First-principles data

## Ta₃Ge₅Si (C2, #5)
r²SCAN results
remark: doubtful: it includes the strain energy of another functional's geometry
formation energy: -0.2 eV/atom